Computed values

Within ωB97M-V//ωB97X-D3(BJ), the gas-phase dissociative ionization e⁻ + In(CH2tBu)Cl2 → InCl2⁺ + CH2tBu + 2 e⁻ (remark: not checked against measurements) is found to have a thermochemical threshold at 0 K of 10.79 eV.

the gas-phase dissociative ionization e⁻ + SnCl4(thf) → SnCl4⁺ + THF + 2 e⁻ (thf: tetrahydrofuran) was studied in ωB97M-V//ωB97X-D3(BJ) (remark: not checked against measurements), where its thermochemical threshold at 0 K equals 11.85 eV.